DFT-r2SCAN gives CuFS in P1̄, No. 2 a shear modulus of 27.1 GPa, a Young's modulus of 71.9 GPa, a Poisson ratio of 0.33, a density of 4.49 g/cm³, a hydrostatic bulk modulus of 67.3 GPa and a universal anisotropy index of 0.99. r²SCAN+U+rVV10 gives CrI₂·2H₂O in C2/m, No. 12 a mean electron effective mass of 1.60 m_e. r²SCAN+rVV10 predicts that PdS2 in C2/m has a mean electron effective mass of 0.47 m_e. r²SCAN+rVV10 gives C₄H₂₀MnN₄Te₂ in C2/c, No. 15 an elastic constant (C11) of 24.1 GPa, an elastic constant (C12) of 5.2 GPa, an elastic constant (C13) of 8.6 GPa, an elastic constant (C22) of 26.2 GPa, an elastic constant (C23) of 10.6 GPa and an elastic constant (C33) of 24.8 GPa. DFT-r2SCAN gives Nb3Fe8Pt in R3m a net magnetic moment of 1.42 μB/atom. r²SCAN+U gives Mn₃O₈Tl in C2/m, No. 12 a site moments (Tl) of -0.04 μB. DFT-r2SCAN gives ordered Zr₀.₂Ti₀.₈Co in P4/mmm, No. 123 a mean Bader basin volume (Zr) of 14.2 Å³, a mean Bader basin volume (Ti) of 10.0 Å³ and a mean Bader basin volume (Co) of 17.1 Å³. r²SCAN shifted to the HSE06 gap gives KB3N2H12 in Cmcm a refractive index at long wavelengths of 1.51, an electronic permittivity of 2.27, a refractive index at 589 nm of 1.52, a birefringence at long wavelengths of 0.003, a birefringence at 589 nm of 0.003 and a Abbe number of 55. r²SCAN+rVV10 predicts that GeLa₃S₂ in Immm, No. 71 (remark: metallic, and in good metals electrons carry most of the heat) has a bulk over shear modulus of 1.71, a longitudinal sound speed of 4.85 km/s, a transverse sound speed of 2.78 km/s, a mean sound speed of 3.09 km/s, a Debye temperature of 306 K and a minimum lattice thermal conductivity of 0.64 W/(m K). DFT-r2SCAN gives 99Ru Mössbauer spectroscopy of Cr₅RuTa₆ in Immm, No. 71 an isomer shift against Ru metal (Ru) of 0.15 mm/s, a quadrupole coupling (Ru) of -0.03 mm/s, a field gradient Vzz (Ru) of -0.41 ×10²¹ V/m² and a field gradient's asymmetry (Ru) of 0.58. r²SCAN+rVV10 predicts that La3Au2As4 in C2/m has a volume of 24.6 Å³/atom. DFT-HSE06 predicts that AgI₄Mn in I4̄, No. 82 has a theoretical band gap of 0.00 eV.